Simulation summary

r2SCAN meta-GGA predicts that a Ga atom (neighbours O at 1.83, 1.85 and 1.89 Å; nearest metal Ga at 3.10 Å; 2.04 Å from the defect) with the most spin in its sphere at an O vacancy (charge +1; the missing O was bonded to 1 In and 3 Ga; nearest metals Ga at 2.0 Å, Ga at 2.3 Å, Ga at 2.4 Å, In at 2.5 Å and Ga at 3.7 Å) in amorphous InGaZnO4 (remark: a learned potential made the glass; it may ionize in a larger cell; this form is never the stable one in HSE06) has a net s spin on the atom (in its PAW sphere) of 0.120 electrons, a net p spin on the atom (in its PAW sphere) of 0.102 electrons and a net d spin on the atom (in its PAW sphere) of 0.003 electrons.